Simulation summary

compound & case & theory & remark & result \\
\hline
bare Pt(111) surface & one impact of a neutral 6.8 eV Xe atom, incident at 45° from the normal, on a line that passes 1.53 Å from Pt at the top and 1.54 Å from Pt at the top, slab at 0 K, depths below the host's highest atom, negative above it & r2SCAN molecular dynamics & one trajectory, not a mean & ΔE_pot(t = 1.3 fs) -0.06 eV; ΔE_pot(t = 24 fs) -0.10 eV; ΔE_pot(t = 44.4 fs) -0.11 eV; ΔE_pot(t = 64.9 fs) -0.01 eV; ΔE_pot(t = 85.6 fs) 0.38 eV; ΔE_pot(t = 107.6 fs) 1.77 eV \\
graphite (0001) substrate & one impact of a neutral 14 eV Ar atom, incident at 60° from the normal, on a line that passes 1.80 Å from C at the top and 0.95 Å from C at the top, slab at 0 K, depths below the host's highest atom, negative above it & r2SCAN molecular dynamics & one trajectory, not a mean & ΔE_pot(t = 167.5 fs) 1.55 eV \\
clean Si(100) (p(2×2), buckled dimers) & one impact of a neutral 25 eV H atom, incident along the normal, aimed at a point 0.1 Å from the highest Si atom, on a line that passes 0.10 Å from Si at the top and 1.82 Å from Si 1.4 Å below the top, slab at 0 K, depths below the host's highest atom, negative above it & r2SCAN molecular dynamics & the pseudopotentials make the closest collision's repulsion too low; one trajectory, not a mean & ΔE_pot(t = 0.1 fs) -0.13 eV; ΔE_pot(t = 1 fs) -0.56 eV; ΔE_pot(t = 1.9 fs) -2.28 eV; ΔE_pot(t = 2.8 fs) -1.51 eV; ΔE_pot(t = 3.9 fs) 23.76 eV; ΔE_pot(t = 4.4 fs) 12.75 eV \\
bare W(100) & one impact of a neutral 25 eV He atom, incident along the normal, on a line that passes 1.41 Å from W at the top and 1.74 Å from W at the top, slab at 0 K, depths below the host's highest atom, negative above it & r2SCAN molecular dynamics & one trajectory, not a mean & ΔE_pot(t = 0.4 fs) 0.05 eV; ΔE_pot(t = 2.3 fs) 0.19 eV; ΔE_pot(t = 4.1 fs) 0.55 eV; ΔE_pot(t = 6 fs) 1.46 eV; ΔE_pot(t = 8 fs) 4.03 eV; ΔE_pot(t = 10.1 fs) 6.89 eV \\
bare monoclinic HfO2(-111) slab & one impact of a neutral 50 eV Ar atom, incident along the normal, on a line that passes 0.80 Å from O 1.2 Å below the top and 1.59 Å from Hf 1.2 Å below the top, slab at 0 K, depths below the host's highest atom, negative above it & r2SCAN molecular dynamics & one trajectory, not a mean & ΔE_pot(t = 25.2 fs) 21.40 eV; ΔE_pot(t = 30.4 fs) 18.11 eV; ΔE_pot(t = 79.3 fs) 28.62 eV; ΔE_pot(t = 173.9 fs) 25.46 eV; ΔE_pot(t = 244.6 fs) 24.22 eV; ΔE_pot(t = 384.7 fs) 18.89 eV \\
amorphous SiO2 with 4.1 Si-CH3 per nm² & recoil ejection of O from the surface, kick along the outward normal to the O atom, which has 2 O-Si bonds to the surface and lies 1.86 Å below the highest atom, 1.45 nm² cell at 0 K, one trajectory after a recoil of 10.5 eV & r2SCAN molecular dynamics & a learned potential made the glass & ΔE_pot(t = 86.98 fs) 9.40 eV; ΔE_pot(t = 107.98 fs) 9.47 eV; ΔE_pot(t = 127.48 fs) 9.15 eV \\
(100) face of Si0.5Ge0.5 with a dimer reconstruction of 2×1 periodicity and one chemisorbed chlorine per dimer atom & recoil ejection of GeCl from the surface, kick along the outward normal to the group GeCl as a whole, which has 1 Ge-Ge and 2 Ge-Si bonds to the surface and whose Ge lies 2.07 Å below the highest atom, 1.22 nm² cell at 0 K, one trajectory after a recoil of 7.664 eV & r2SCAN molecular dynamics & - & ΔE_pot(t = 15.04 fs) 0.87 eV; ΔE_pot(t = 30.61 fs) 2.45 eV; ΔE_pot(t = 48.22 fs) 3.70 eV; ΔE_pot(t = 72.8 fs) 4.44 eV; ΔE_pot(t = 96.65 fs) 4.81 eV; ΔE_pot(t = 124.47 fs) 5.22 eV \\